| crystal | symmetry | functional | cell volume per atom [Å^3/atom] |
|---|---|---|---|
| monoclinic Pd2MnF6 | No. 3 | r2SCAN+U | 13.4 |
| orthorhombic NbNaB4 | No. 65 | PBE | 10.7 |
| tetragonal GdCs5S4 | No. 105 | PBE | 46.3 |
| cubic BeCoTi2 | No. 225 | PBE | 13.1 |